Computed values

We ran DFT (r2SCAN) on InGaF4 (space group C2/c) and found that its electric field gradient Vzz at In is 2.69 ×10²¹ V/m², its (Vxx − Vyy)/Vzz at the In site is 0.31, its modulus of the indium nuclear quadrupole coupling e²Qq/h is 50.2 MHz, its In NQR frequency ν_NQR (highest line) is 8.30 MHz, its electric field gradient Vzz at Ga is 2.58 ×10²¹ V/m² and its (Vxx − Vyy)/Vzz at the Ga site is 0.49.
We ran DFT (r2SCAN) on Y3HfPd12 (space group P4/mmm) and found that its electric field gradient Vzz at Hf is -2.06 ×10²¹ V/m², its (Vxx − Vyy)/Vzz at the Hf site is 0.00, its modulus of the hafnium nuclear quadrupole coupling e²Qq/h is 168 MHz and its Hf NQR frequency ν_NQR (highest line) is 36.0 MHz.
We ran DFT (r2SCAN) on tetragonal ScCo₂B₂ (space group I4/mmm) and found that its electric field gradient Vzz at Sc is -4.27 ×10²¹ V/m², its (Vxx − Vyy)/Vzz at the Sc site is 0.00, its modulus of the scandium nuclear quadrupole coupling e²Qq/h is 22.7 MHz, its Sc NQR frequency ν_NQR (highest line) is 4.87 MHz, its electric field gradient Vzz at Co is 2.21 ×10²¹ V/m² and its (Vxx − Vyy)/Vzz at the Co site is 0.00.
When CaPdZnGa (space group R3m) is calculated with DFT (r2SCAN), the electric field gradient Vzz at Ga is 11.6 ×10²¹ V/m², the (Vxx − Vyy)/Vzz at the Ga site is 0.00, the modulus of the gallium nuclear quadrupole coupling e²Qq/h is 48.2 MHz and the Ga NQR frequency ν_NQR (highest line) is 24.1 MHz.